DFT results

MnFeB₂ (No. 38) by DFT (r2SCAN) => rms displacement of Mn along the a axis at 298 K 0.053 angstrom, rms displacement u_rms of Mn along [010] at T = 298 K 0.052 angstrom, rms displacement of Mn along c at 298 K 0.049 angstrom, rms displacement of Fe along the a axis at 298 K 0.054 angstrom, rms displacement u_rms of Fe along [010] at T = 298 K 0.055 angstrom, rms displacement of Fe along c at 298 K 0.050 angstrom